{"compound": "calcite-type AlBO3", "method": "DD-r2SCANH", "excess of the smallest direct bandgap over the fundamental bandgap at the DD-r2SCANH level [eV]": 0.11}
{"compound": "NaVWO6", "space_group": "Cc", "method": "DD-r2SCANH with spin-orbit coupling", "excess of the smallest direct bandgap over the fundamental bandgap at the DD-r2SCANH level [eV]": 0.23}